We ran r2SCAN+rVV10 on a single Zn atom adsorbed on the bare (-111) surface of monoclinic ZrO2 and found that its nearest-neighbour distance to O at the preferred adsorption site is 2.10 angstrom, its adsorption height at the most stable site, measured from the clean surface's topmost atom is 1.09 angstrom, its Bader charge in the most favourable adsorption site is 0.10 e and its absolute value of the Hirshfeld-projected spin moment on the adatom, most stable site is 0.00 Bohr magnetons.